Ca4ZrPd5 [P4/mmm], (101) surface, 10.1 Å film; rev-vdW-DF2; density of states within about 0.2 eV of the Fermi level 0.665 states/eV per atom
ordered Mg₀.₅Zn₀.₅Ag(110) slab [Fm-3m], thickness t = 4.5 Å; r2SCAN+SOC (remark: doubtful: it includes the strain energy of another functional's geometry); surface energy 0.89 J/m²
strontium trisulfide [P-42₁m]; mBEEF (remark: doubtful: it includes the strain energy of another functional's geometry); formation energy -1.12 eV per atom
Ba₂CaS₃ [P-3m1], Na_{Ba} center, substituted fraction x = 1/8; PBEsol+D3(BJ) (remark: doubtful: the moment doesn't fit the electron count, so bands are partly filled on this k-mesh); net spin moment of the cell 0.665 μB; largest spin moment on one atom 0.043 μB
Pd₃Se [P1], V_{Pd} (q = 0) center (9-fold site), simulation box of 32 atoms; r²SCAN; density of states within about 0.4 eV of the Fermi level 0.489 states/eV per atom
Ti2ZrMoC4 [R3m], Sc substituting for Zr, 1 in 4; AM05; density of states within about 0.4 eV of the Fermi level 0.277 states/eV per atom
Ag₇Cu₂ [P-1]; r²SCAN; lattice constant a 4.933 Å; lattice constant b 4.941 Å; lattice constant c 6.194 Å; density 10.14 g/cm³; mean distance to the nearest neighbour 2.712 Å; shortest distance between two atoms 2.667 Å
ZrIrSi(100) slab [Pnma], thickness t = 13.0 Å; HISS+SOC; density of states within about 0.2 eV of the Fermi level 0.454 states/eV per atom
LaRh2B2N [I4/mmm], Cl substituting for N, 1 in 5; HSE06; density of states within about 0.4 eV of the Fermi level 0.175 states/eV per atom
K2HOBr [P21/m], (100) surface, 6.3 Å film; HSE06; calculated smallest direct gap 4.646 eV
NbRuCu₄ [F-43m]; PBEsol; formation energy -0.02 eV per atom
PtAg₂Hg₂Cu₃ [Pmmm]; SevenNet-0 (machine-learned potential); elastic Debye temperature 181.2 K